{"formula": "lithium metatantalate", "sg": "R3c, No. 161", "case": "LiNbO3-type structure, in compression along [2-1-10], other stresses relaxed", "xc": "HSE06 on r2SCAN geometries", "remark": "not checked against measurements", "compressive σ_ideal (est. at r2SCAN ε_peak) [GPa]": 26.5}
{"formula": "germanium", "sg": "Fd-3m, No. 227", "case": "in compression along [100], other stresses relaxed", "xc": "RPBE", "remark": "not checked against measurements", "compressive σ_ideal (Cauchy stress, first peak) [GPa]": 7.90, "compressive strain (L_0 − L)/L_0 at the stress peak [%]": 16}
{"formula": "carbon", "sg": "Fd-3m, No. 227", "case": "in compression along [100], other stresses relaxed", "xc": "PBEsol", "remark": "not checked against measurements", "compressive σ_ideal (Cauchy stress, first peak) [GPa]": 208.3, "compressive strain (L_0 − L)/L_0 at the stress peak [%]": 28}
{"formula": "aluminium nitride", "sg": "P6_3mc, No. 186", "case": "wurtzite structure, in compression along [0001], other stresses relaxed", "xc": "RPBE", "remark": "not checked against measurements", "compressive σ_ideal (Cauchy stress, first peak) [GPa]": 17.4, "compressive strain (L_0 − L)/L_0 at the stress peak [%]": 8.8}
{"formula": "copper", "sg": "Fm-3m, No. 225", "case": "in compression along [100], other stresses relaxed", "xc": "r²SCAN", "remark": "not checked against measurements", "compressive σ_ideal (Cauchy stress, first peak) [GPa]": 3.70, "compressive strain (L_0 − L)/L_0 at the stress peak [%]": 8.6, "σ_ideal/E": 0.045}
{"formula": "gallium mononitride", "sg": "P6_3mc, No. 186", "case": "wurtzite structure, in compression along [10-10], other stresses relaxed", "xc": "PBEsol", "remark": "not checked against measurements", "compressive σ_ideal (Cauchy stress, first peak) [GPa]": 34.6, "compressive strain (L_0 − L)/L_0 at the stress peak [%]": 16}
{"formula": "GaAs", "sg": "F-43m", "case": "in compression along [111], other stresses relaxed", "xc": "r²SCAN", "remark": "not checked against measurements; in r2SCAN an instability sets in before the peak", "compressive σ_ideal (Cauchy stress, first peak) [GPa]": 25.0, "compressive strain (L_0 − L)/L_0 at the stress peak [%]": 20, "σ_ideal/E": 0.179}
{"formula": "nickel monoaluminide", "sg": "Pm-3m, No. 221", "case": "in compression along [110], other stresses relaxed", "xc": "PBEsol", "remark": "not checked against measurements", "compressive σ_ideal (Cauchy stress, first peak) [GPa]": 16.4, "compressive strain (L_0 − L)/L_0 at the stress peak [%]": 12.8}
{"formula": "silicon(IV) oxide", "sg": "P3_121, No. 152", "case": "α-quartz structure, in compression along [10-10], other stresses relaxed", "xc": "HSE06 on r2SCAN geometries", "remark": "not checked against measurements", "compressive σ_ideal (est. at r2SCAN ε_peak) [GPa]": 26.3}
{"formula": "trisilicon tetranitride", "sg": "P6_3/m, No. 176", "case": "β-Si3N4-type structure, in compression along [10-10], other stresses relaxed", "xc": "HSE06 on r2SCAN geometries", "remark": "not checked against measurements", "compressive σ_ideal (est. at r2SCAN ε_peak) [GPa]": 30.5}
{"formula": "tantalum(III) nitride", "sg": "P-6m2, No. 187", "case": "WC-type structure, in compression along [2-1-10], other stresses relaxed", "xc": "RPBE", "remark": "not checked against measurements; in r2SCAN an instability sets in before the peak", "compressive σ_ideal (Cauchy stress, first peak) [GPa]": 268.5, "compressive strain (L_0 − L)/L_0 at the stress peak [%]": 22.6}
{"formula": "aluminium", "sg": "Fm-3m, No. 225", "case": "in compression along [100], other stresses relaxed", "xc": "RPBE", "remark": "not checked against measurements", "compressive σ_ideal (Cauchy stress, first peak) [GPa]": 7.86, "compressive strain (L_0 − L)/L_0 at the stress peak [%]": 11.3}